Simulation summary

- α-tantalum: r2SCAN unit-cell edge length a 3.305 Å [lab value: a = 3.3 Å (bcc, bulk)]
- HF-induced splitting of the Si–N bond in a water-solvated silicon nitride cluster (Si(NHSiH3)2(NH2)-NHSiH3), 3 extra explicit H2O, [etchant] = 1 M, associative pathway: ωB97M-V/SMD//B3LYP-D4 (remark: this method missed its lab check) Gibbs free energy of the product complex relative to the separated reactants at 25 °C -73.3 kJ/mol
- amorphous GaZnO_x (Ga/Zn = 5/1), Ga atom (with a share of the trapped electrons; neighbours O at 1.90, 1.92 and 1.99 Å; nearest metal Ga at 2.48 Å; 3.2 Å from the defect) at interstitial H (charge -1; as a hydroxyl; nearest metals Ga at 2.6 Å, Zn at 2.7 Å, Ga at 3.1 Å, Ga at 3.2 Å and Ga at 3.3 Å): LAK on r²SCAN geometries (remark: such values missed their lab check; a learned potential made the glass; metals trap two of the electrons, and in HSE06 such forms are almost never as stable as charge +1; includes a lasting rearrangement of the glass) ⁷¹Ga quadrupolar coupling constant C_Q -33.6 MHz, electric field gradient asymmetry parameter 0.48
- V_O with 2 added F near the a-Al2O3/a-InGaZnO4 interface, a-InGaZnO4 side of interface 1, d = 1.5 Å: HSE06 (remark: one site in one model; the carrier is trapped on other atoms nearby; not checked against measurements) binding energy of 2 F relative to free atoms (positive = bound), in charge state 0 before and after 9.47 eV
- clean Ru(0001), Cl atom (bonded to Si, and to Ru of the surface; one of 2 alike) of intact adsorbed Si2Cl6, adsorption density 0.99 nm⁻²: PBEsol ΔSCF on r²SCAN+rVV10 geometries (remark: not checked against measurements; at best metastable, as a reacted form is lower) chemical shift of the chlorine 2p3/2 binding energy relative to chlorine bonded to silicon in Si2Cl6 vapour, corrected by adding the work function of the adsorbate-free surface -1.04 eV
- otherwise hydrogen-terminated Si(110) surface, band of the symmetric B-H stretch of BH2 bonded to Si (one mode per cell) at the reacting site after the step BH3(g) → BH2* + H* (at two bonded surface atoms (bare Si and bare Si)), 1.3 nm² surface cell: PBEsol (remark: not checked against measurements; the product may have lower forms) surface-normal component of the infrared intensity per cell 15 km/mol
- clean W(110), inhibitor layer of 1-octanethiol (bound by OctSH → C8H17S* + ½ H2), lateral cell area 1.48 nm², 0.7 molecules per square nanometre: r²SCAN+rVV10 average S-W bond length to the surface 2.44 Å, average Bader partial charge of the largest surface-bound fragment of a molecule -0.69 e, change in cell dipole moment relative to the uninhibited surface, positive with the positive end outward 0.75 e Å
- otherwise clean (2×1)-Si(001) with a lone As atom right below the active site, reaction H* + H* → H2(g) (recombinative desorption) at the two atoms of one dimer (Si-H and Si-H), 2.36 nm² supercell: HSE06-D3(BJ)//r²SCAN+rVV10 (remark: r2SCAN+rVV10 missed its lab check on barriers; its electronic state is in doubt) activation energy E_a 2.60 eV, E_b,rev referenced to the adsorbed products 0.56 eV
- reaction Co(Cp)* + H* → Co* + CpH* on Co(0001): r²SCAN+rVV10//rev-vdW-DF2 (remark: the same calculation in rev-vdW-DF2 missed its lab check; only an estimate, as no saddle converged) E_a relative to separately adsorbed reactants 1.43 eV
- gaseous CClBr3, name: tribromochloromethane: binary-encounter-Bethe (BEB) theory on Hartree-Fock orbitals with an ωB97M-V threshold (remark: not checked against measurements) total electron-impact ionization cross section at 12 eV 0.394 Å², total electron-impact ionization cross section at 15 eV 2.66 Å², total electron-impact ionization cross section at 20 eV 6.58 Å², total electron-impact ionization cross section at 30 eV 11.6 Å², total electron-impact ionization cross section at 50 eV 15.4 Å², total electron-impact ionization cross section at 70 eV 15.9 Å²
- amorphous Ga2O3, O atom (bonded to 3 Ga; 3.56 Å from the defect) at an O vacancy holding two H (charge +2; as one H on metal and a hydroxyl; the missing O was bonded to 3 Ga; nearest metals Ga at 1.8 Å, Ga at 1.9 Å, Ga at 2.4 Å, Ga at 3.1 Å and Ga at 3.5 Å): HSE06 on r²SCAN geometries (remark: such values missed their lab check; a learned potential made the glass) NQCC C_Q for ¹⁷O 5.96 MHz
- α-cristobalite SiO2(101) surface with 4.9 Cl atoms per nm², butanethiol adsorbed, surface cell area 1.63 nm²: transition-state theory on HSE06-D3(BJ)//r²SCAN+rVV10 (remark: not checked against measurements) log10 of the molecular desorption rate constant in s⁻¹ at 150 °C 12.5